Computed values

Task: estimate the HSE result for the V_O + 2H defect close to the orthorhombic Hf0.5Zr0.5O2(100)/amorphous Al2O3 interface (0.0 Å deep in a-Al2O3, measured from interface 1) (remark: one site in one model; a lower structure may be missing; not checked against measurements).
Answer: energy required to remove 2 H as free atoms, with the charge staying at +2 4.96 eV

Task: estimate the DD-PBE0 on HSE06 geometries result for the Hf_Al-V_Al associate in corundum (Al2O3) (charge 0, spin 1, about C1 symmetry, nucleus: Hf with 6 O at 1.90 to 2.25 Å, part of the defect, 3.48 Å from the atom with the most spin) (remark: the isotropic part lacks core polarization).
Answer: ¹⁷⁷Hf isotropic hyperfine parameter a_iso -0.42 MHz and dipolar ¹⁷⁷Hf hyperfine coupling constant T (A∥ = a_iso + 2T) 0.04 MHz

Q: What does r2SCAN molecular dynamics give for one impact of a neutral 35 eV Ar atom on reconstructed adsorbate-free β-Si3N4(0001) (perpendicular impact aimed 0.1 Å from the highest Si atom, trajectory 0.10 Å from an Si lying 0.6 Å below the top and 1.66 Å from an N at the top, slab temperature 0 K) (remark: not checked against measurements; one trajectory, not a mean)?
A: The number of slab bonds broken and not re-formed between the remaining atoms after relaxation is 2 and the N_new, new bonds in the slab between remaining atoms after relaxing is 0.00.

Q: What does r²SCAN give for the Si_P defect in ordered Ga0.75Al0.25P (No. 215) (alloy with an ordered atomic arrangement)?
A: The silicon Bader net charge at a total defect charge of 0 is -0.58 e and the silicon Bader net charge at a total defect charge of -1 is -0.74 e.

Task: estimate the B3LYP-D4/C-PCM result for aqueous SiH2-Ge on an edge of a ten-atom cage cut from silicon and capped with H, as on a (100) face, with Si elsewhere (bond at the dash intact, prior to any attack).
Answer: silicon–germanium separation along the bond to the leaving group 2.395 Å

Q: What does r²SCAN give for the F_O-H_i associate in bixbyite Sc2O3 (charge 0, C1 symmetry, local vibrational mode: the 2nd highest of 3)?
A: The harmonic frequency shift on replacing the defect's hydrogen with deuterium is -348.8 1/cm and the harmonic H/D frequency ratio with the defect's H replaced by D is 1.388.

Task: estimate the DD-r2SCAN result for the As_Si-B_C associate in 4H-SiC (No. 186) (lowest-energy configuration for each charge state) (remark: not checked against measurements).
Answer: lowest eigenvalue of the elastic dipole tensor in charge state +1, with the Fermi level at the VBM (positive for lattice expansion) 4.6 eV, middle principal elastic dipole moment at charge +1, Fermi level at VBM (sign convention: positive expands the crystal) 9.6 eV and maximum eigenvalue of the elastic dipole tensor Pij for q = +1 and EF = E_VBM (positive = expansive) 14.2 eV

Q: What does LAK on r2SCAN geometries give for an O atom (bonded to 4 In; 3.55 Å from the defect) at an O vacancy holding one H (charge +1; as H on metal; the missing O was bonded to 1 In and 2 Ga; nearest metals In at 1.6 Å, Ga at 1.9 Å, Ga at 3.2 Å, In at 3.2 Å and Ga at 3.3 Å) in indium gallium oxide (amorphous, 2 In per 1 Ga) (remark: such values missed their lab check; a learned potential made the glass; includes a lasting rearrangement of the glass)?
A: The ¹⁷O quadrupolar coupling constant C_Q is 1.07 MHz.

Q: What does DD-r2SCAN give for the W_Si defect in zincblende Si0.5Ge0.5 (ordered alloy, lowest-energy configuration for each charge state) (remark: not checked against measurements)?
A: The defect relaxation volume for q = 0 is 7.4 Å3, the slope of the defect formation energy versus biaxial strain in the (001) plane (tensile positive) for charge state 0 is -52 meV/% and the slope of defect formation energy vs. axial tensile strain, uniaxial stress in the [110] direction, q = 0 is -25 meV/%.

Q: What does HSE give for Mg on Ga's site with added H near the interface of Al2O3 on GaN(0001) (at a depth of 0.6 Å in GaN, measured from interface 1 between its Ga face (0001) and Al2O3) (remark: one site in one model; not checked against measurements)?
A: The binding energy of H referenced to interstitial H (5.1 Å into GaN), Fermi energy at the VBM of GaN, positive = bound is 1.15 eV, the energy to release H into an interstitial site 5.1 Å into GaN, Fermi level mid-gap in GaN is 1.51 eV and the energy to release H into an interstitial site 5.1 Å into GaN, Fermi level at the GaN conduction-band minimum is 0.82 eV.

Task: estimate the r²SCAN result for Ga-for-Ti substitution in amorphous Ti38B25N37 (site average) (remark: a learned potential made the glass).
Answer: net Bader charge of Ga 1.12 e, atoms-in-molecules (AIM) volume of Ga 11.3 Å3, Ga magnetic moment 0 μ_B and separation of the gallium atom from its closest neighbor 1.99 Å

Q: What does rev-vdW-DF2 give for the reaction Rh(CH2CHCHCH2)(Cp)* → Rh(CH2CHCHCH2)* + (Cp)* on Rh(111) precovered with 7.6 CO per nm² (cell cross-section 1.57 nm^2)?
A: The Rh–C distance in the transition state, breaking bond is 2.55 Å, the rigid-slab imaginary frequency at the first-order saddle point, given as a positive number is 28 1/cm, the net QTAIM charge on the adsorbate in the transition state is 0.49 e and the zero-point energy contribution to the forward activation barrier is -0.04 eV.

Q: What does PBEsol ΔSCF on HSE06 geometries give for a C atom (bonded to 1 B at 1.64 Å and 3 Si at 1.90 to 1.91 Å; bonded to the added B; 1.3 Å into the 4H-SiC from the interface at the Si face (0001) of 4H-SiC) at a Si dangling bond (backed by three C) with B in place of the Si (charge 0; 1.2 Å into the 4H-SiC from the interface at the Si face (0001) of 4H-SiC) in a stack of SiO2 on the polar faces of 4H-SiC (remark: atoms' shifts narrowly missed their lab check; one small model of the interface)?
A: The ΔEB(C 1s) relative to the same atom in the defect-free system is 0.21 eV, the initial-state term of ΔEB(C 1s) relative to the same atom in the defect-free model is 0.25 eV and the C 1s chemical shift due to final-state effects, relative to the same atom in the defect-free system is -0.04 eV.

Q: What does LC-ωPBE give for •Si≡(Ge,O,Si) dangling bond near the interface of the HfO2/SiO2/Si0.75Ge0.25(001) stack with the Si0.75Ge0.25 strained to Si (0.6 Å into the Si0.75Ge0.25 from interface 1, the upper (001) face of Si0.75Ge0.25 against SiO2, total charge 0, reaction: Si• + H2O → Si-OH + H) (remark: one path at one site in one model; the released atom ends up bonded, not free; an end point may not be fully relaxed; the path dips below its start; not checked against measurements)?
A: The forward barrier height is 0.66 eV.

Task: estimate the GGA-PBEsol result for TiO2 in the rutile structure with Ti partially replaced by Zn and Sb (1 and 2, respectively, in 16 formula units) (energetically most favorable arrangement found, stress-free (P1), referred to the ideal rutile cell with a ≤ b) (remark: not checked against measurements; the rutile cell can't hold a distortion that may lower it; functionals disagree on whether it's polar; undoped rutile TiO2 comes out much too soft; includes local shifts around the defects).
Answer: average polar displacement of Ti along a 0.006 Å, average polar shift of Ti in the b direction 0.057 Å and avg. Ti polar shift ∥ c 0.003 Å

Task: estimate the optB88-vdW//rev-vdW-DF2 result for the I-transfer step from adsorbed CH3CH2I to the Pt(111) surface, CH3CH2I* → C2H5* + I* (remark: not checked against measurements).
Answer: reaction energy for separately adsorbed reactants and products -1.17 eV

Task: estimate the r2SCAN+rVV10 result for the band of the skeletal bend at N bonded to two C and Si (mixed with the skeletal bend at SiH2 bonded to N and O; N-Si stretch of SiH2 bonded to N and O; the 2nd highest in wavenumber of 3 such; one mode per cell) at the reacting site before the step O-SiH2(NEt2)* + H2O → O-SiH2(OH)* + HNEt2 (earlier: SiH2(NEt2)2 binds at O-H and loses NEt2 as HNEt2) on amorphous InGaZnO4 surface with 6.9 OH groups per nm² (supercell cross-section 1.2 nm²) (remark: one small patch, and a learned potential made the glass).
Answer: proportion of the band due to the named motion 21 %

Q: What does r2SCAN+rVV10 on rescaled PBEsol geometries give for the Mo solute atom at the (111) surface of Ir (No. 225) (unreconstructed vicinal (332), close-packed B-type steps (triangular microfacet), terrace width 12.5 Å, one Mo per 8.1 Å of step length, Mo adatom at an hcp terrace site)?
A: The local magnetic moment on Mo is 0.0 μ_B.

Q: What does r2SCAN ΔSCF on r2SCAN+rVV10 geometries give for an N atom (in C10H30N5Ta; bonded to 2 C and Ta, and to Hf of the surface; N-C 1.48 Å, N-Ta 2.70 Å, N-surface Hf 2.25 Å) of reacted Ta(NMe2)5 (split into C8H24N4Ta (on Hf and O) and C2H6N (on Hf)) on bare monoclinic HfO2(001) (coverage 0.95 per nm²) (remark: its lab check passed, but had no case like this; the surface is metastable, as it has a lower form; includes a rearrangement of the slab; other products may be lower)?
A: The BE(N 1s) relative to E_vac of the surface prior to adsorption (single-line experimental calibration) is 402.89 eV.

Task: estimate the RPBE on r2SCAN geometries result for vacancy-mediated platinum diffusion in OsAl (No. 221) (substitutional on the Al site, paired with V_Al) (remark: not checked against measurements; a lower, disordered structure isn't counted; in the lowest pair an atom of Os has filled the Al vacancy and left its own site empty).
Answer: impurity–vacancy binding energy (positive if attractive) 0.63 eV

Task: estimate the BEEF-vdW on rev-vdW-DF2 geometries result for an ordered monolayer of the thiol C12H10S (R-SH → RS* + H*, R = biphenyl-4-yl, H* on a surface anion) on bare rutile SnO2(110) (3.11 molecules per nm², 2 per cell) (remark: not checked against measurements; sensitive to the slab's thickness).
Answer: monolayer formation energy per molecule from the uncoated substrate and the vapor (negative values favorable) -1.84 eV

Q: What does LDA on PBEsol geometries give for random substitution of nitrogen by fluorine in HfN (No. 225) (c = 12.0/100 per lattice site, or 24% relative to N sites only) (remark: the lattice partly rebuilt itself on relaxing; a cell changed shape, which a film might not allow)?
A: The N(EF) is 0.32 states/(eV atom).

Q: What does harmonic transition-state theory on RPBE//rev-vdW-DF2 give for the reaction NiCp(NO)* → Ni(NO)* + (Cp)* on Al/Ni-terminated NiAl(110) precovered with 3.0 (Cp) per nm² (cell cross-section 1.64 nm^2) (remark: a lower path may have been missed; only an estimate, as no saddle converged; may be too fast, as any rise to the separated fragments isn't counted; the reactant is unbound in this method, so this means little)?
A: The log10 kf(200 °C) in s⁻¹ is -4.7, the log10 kf(300 °C) in s⁻¹ is -1.2 and the log10 kf(400 °C) in s⁻¹ is 1.2.

Q: What does rev-vdW-DF2 give for WS2, 5 layers, AbA CaC AcA BaB AbA stacking (site order: bottom to top, uppercase = anion) (remark: not checked against measurements; this method probably binds layers somewhat too strongly)?
A: The interlayer binding energy per interface is 22.71 meV Å⁻².